DFT results

According to rev-vdW-DF2, the band of the antisymmetric Si-O stretch of O bonded to two Si (one mode per cell) at the reacting site before the step Si-O-H* + HfCl4 → Si-O-HfCl3* + HCl (earlier: SiCl4 binds at O-H and loses Cl as HCl, then H2O replaces the grafted group's Cl with OH, releasing HCl (three times)) on (101) surface of α-cristobalite SiO2 with 4.9 Q³ silanols/nm² (1.6 nm² supercell) (remark: not checked against measurements) has an infrared intensity (per cell, field normal to the surface) of 330 km/mol.

According to DD-PBE0 on HSE06 geometries, the N_O–S_O pair in monoclinic HfO2 (charge 0, spin 1/2, on the O site with 4 Hf at a mean 2.20 Å and the O site with 3 Hf at a mean 2.08 Å, about C1 symmetry, nucleus: Hf with 6 O at 2.04 to 2.25 Å and 1 N at 2.33 Å, 2.33 Å from the atom with the most spin) (remark: this charge is never the stable one) has a net spin on the atom (in its Voronoi cell) of 0.038 electrons.